First-principles data

At the PBEsol level, orthorhombic intermetallic Fe3Ni in Immm, no. 71 (at 2 GPa) shows a net magnetic moment μ of 2.09 Bohr magnetons per atom.
According to r2SCAN, cubic RaSrCaFeSe6 in F-43m, no. 216 has a mass per unit volume of 5.268 g/cm³, a mean nearest-neighbour (NN) spacing of 2.705 Å, a lattice parameter along the a axis of 10.37 Å and a mean first-shell distance at the Se site of 2.422 Å.
According to HSE06, orthorhombic Zr3AlN (zirconium aluminum nitride) in Cmcm, no. 63 (+3% uniaxial strain along [001], other dimensions held) has a DOS near EF (about ±0.2 eV) of 0.376 states/eV per atom, a strain energy of 12.30 meV per atom and a uniaxial stress (tension positive) of 7.226 GPa.
At the HSE06+D3 level, triclinic C6H18N8O6S2 in P-1, no. 2 shows a theoretical band-gap energy of 4.34 eV.
According to rMS-RPBEl, tetragonal CaCu6Ge2 (calcium copper germanide) in P4/mmm, no. 123 has a DOS near EF (about ±0.2 eV) of 0.285 states/eV per atom.
At the r²SCAN+D3(BJ) level, orthorhombic Ti3Sn (-3% biaxial strain in the (001) plane) shows an atomic volume of 16.7 Å3/atom.
At the PBEsol level, cubic Rb2NbCl6 (rubidium niobium chloride) in Fm-3m, no. 225 (on the lattice of Rb2NbBr6) shows a theoretical band-gap energy of 0.00 eV.
At the vdW-DF2 level, tetragonal intermetallic ScZrBi in I4/mmm, no. 139 (-4.5% biaxial strain in the (110) plane) shows an atomic volume of 24.9 Å3/atom.
According to HSE06, Co2Pt2Cu3 in C2/m (+1.5% biaxial strain in the (001) plane) has a theoretical band-gap energy of 0.00 eV.
According to r²SCAN+D3(BJ), monoclinic Hf2SnTe6 (hafnium tin telluride) in C2/m, no. 12 has a theoretical band-gap energy of 0.00 eV.
At the HSE06+BSE level, Gd2TaNbO8 in P2 (remark: doubtful) shows a lowest direct exciton binding energy of 1.141 eV.
According to rVV10, monoclinic CBr3F3Ge in C2/m, no. 12 has a direction-averaged hole mass mh (harmonic mean) of 1.845 m₀.
At the r²SCAN+D3(BJ) level, cubic Cu6SnO8 (copper tin oxide) in Fm-3m, no. 225 shows an atomic volume of 12.7 Å3/atom.
At the PBEsol level, hexagonal Li2NbVS4 (lithium niobium vanadium sulfide) in P-6m2, no. 187 shows an elastic-constant Debye temperature TD of 533.0 K.
At the PBEsol+DMFT level, orthorhombic intermetallic BaPtNiAl5 in Imm2, no. 44 shows a theoretical band-gap energy of 0.00 eV.
According to vdW-DF-cx, rhombohedral KBa2O6I in R-3, no. 148 (-0.8% uniaxial strain along [11-20]) has an electron band mass of 0.58 m₀.